At the HISS level, monoclinic BiSb$_5$S$_2$Te$_7$ (Cm) shows a calculated band gap E$_g$ of 0.60 eV. According to revM06, trigonal MgCd$_3$Zn$_2$S$_6$ (P3m1) (-1% biaxial strain parallel to (11$\bar{2}$0)) has a calculated band gap E$_g$ of 3.95 eV. According to r2SCAN, orthorhombic Ga$_2$Al$_2$AsSb$_3$ (Pmm2) (Pm configuration) has a calculated band gap E$_g$ of 0.54 eV. At the HSE06+D3(BJ) level, monoclinic AgAuS$_2$ (C2/m) (+0.75% biaxial strain parallel to (010)) (remark: doubtful) shows a calculated band gap E$_g$ of 0.41 eV. According to LDA, Al2GaPAs2 (Imm2) (+4.5% shear strain between [100] and [001]) has a calculated band gap E$_g$ of 1.08 eV. According to LDA, rhombohedral CaBi$_2$S$_4$ (R$\bar{3}$m) has a calculated band gap E$_g$ of 0.83 eV. According to HSE06, hexagonal ZrMn$_6$Ge$_6$ (P6/mmm) (parallel (FM) spin order) has a calculated band gap E$_g$ of 0.00 eV. According to PBEsol+DMFT, BaFeO6ScSr (F-43m, #216) (on the lattice of BaSrScTiO6) has a calculated band gap E$_g$ of 1.91 eV. According to HSE12s+SOC, monoclinic Pt$_4$AgPdSi$_2$ (Cm) has a calculated band gap E$_g$ of 0.00 eV. According to HSE06, tetragonal PtInPb (P4/nmm) has a calculated band gap E$_g$ of 0.00 eV. At the PBEsol level, orthorhombic GaAl$_2$BSb$_4$ (Imm2) shows a calculated band gap E$_g$ of 0.00 eV. At the HSE06 level, Ti3GaC (Pm-3m) (-3% biaxial strain in the (001) plane) shows a calculated band gap E$_g$ of 0.00 eV.